Computed values

## reaction Cu(hfac)2* → Cu(hfac)* + hfac* on Al/Cu-terminated θ-CuAl2(101), hfac: hexafluoroacetylacetonate
harmonic transition-state theory on RPBE//rev-vdW-DF2 results
remark: the program warned about an electronic state; it probably has a faster way to split; no saddle was found on the path; further bonds break past the saddle
log10 of the reactive sticking coefficient at 300 °C: 0.0

## (CH3)3CNH2* decomposition to CH3C(CH2)(CH3)NH2* + H* over Rh(111) in the presence of coadsorbed ethylcyclopentadienyl (EtCp) at 1.9 nm⁻², supercell area of 1.57 nm²
harmonic transition-state theory on rev-vdW-DF2 results
remark: this method missed its lab check on clean surfaces' barriers; any barrier to entering the layer is left out; may be too fast, as any rise to the separated fragments isn't counted
log10 of the reactive uptake coefficient at 300 °C, excluding site blocking by the layer: -1.7

## HCl(ads) → Cl(ads) + H(ads) on NiSi2(111) (Si termination) with 5.2 Cl nm⁻² preadsorbed, supercell area of 1.15 nm²
harmonic transition-state theory on optB88-vdW//rev-vdW-DF2 results
remark: the same calculation in rev-vdW-DF2 missed its lab check on clean surfaces' barriers; any barrier to entering the layer is left out
log10 of the reactive uptake coefficient at 300 °C, excluding site blocking by the layer: -2.1

## reaction MoHCp(CO)3* → MoHCp(CO)2* + CO* on Mo(110) precovered with 1.7 (Cp) per nm², supercell area of 1.75 nm²
harmonic transition-state theory on r2SCAN+rVV10//rev-vdW-DF2 results
remark: the same calculation in rev-vdW-DF2 missed its lab check on clean surfaces' barriers; an earlier saddle may be higher; may be too fast, as any rise to the separated fragments isn't counted
log10 of the reactive uptake coefficient at 300 °C, excluding site blocking by the layer: 0.0

## the reaction Ru(tmm)(CO)3* → Ru(tmm)(CO)2* + CO* on Ru(10-15) precovered with 8.9 CO per nm², 1.69 nm² cell, tmm: trimethylenemethane
harmonic transition-state theory on RPBE//rev-vdW-DF2 results
remark: may be too fast, as any rise to the separated fragments isn't counted
log10 of the reactive uptake coefficient at 300 °C, excluding site blocking by the layer: -23.3

## the reaction AlI3* → AlI2* + I* on Al/Ir-terminated IrAl(110) precovered with 15.6 Ir per nm², 1.02 nm² cell
harmonic transition-state theory on r2SCAN+rVV10//rev-vdW-DF2 results
remark: the same calculation in rev-vdW-DF2 missed its lab check on clean surfaces' barriers; may be too fast, as any rise to the separated fragments isn't counted
log10 of the reactive sticking coefficient at 300 °C: 0.0

## IrH(CO)4* → Ir(CO)4* + H* on Ir(111) already carrying 5.8 × 10¹⁴ CO/cm², supercell area of 1.03 nm²
harmonic transition-state theory on rev-vdW-DF2 results
remark: this method missed its lab check on clean surfaces' barriers; the layer rearranges into a higher form than its reference, and a lower one may exist; only an estimate, as no saddle converged; may be too fast, as any rise to the separated fragments isn't counted
log10 of the reactive uptake coefficient at 300 °C, excluding site blocking by the layer: 0.0

## the reaction SiH3N(CH3)2* → N(CH3)2* + SiH3* on Co/Si-terminated CoSi(100) precovered with 2.6 acac per nm², 1.56 nm² cell, acac: acetylacetonate
harmonic transition-state theory on r2SCAN+rVV10//rev-vdW-DF2 results
remark: the same calculation in rev-vdW-DF2 missed its lab check on clean surfaces' barriers; the energy of spin polarization is rev-vdW-DF2's; only an estimate, as no saddle converged; the slab's lower magnetic state isn't used; may be too fast, as any rise to the separated fragments isn't counted
log10 of the reactive uptake coefficient at 300 °C, excluding site blocking by the layer: -15.3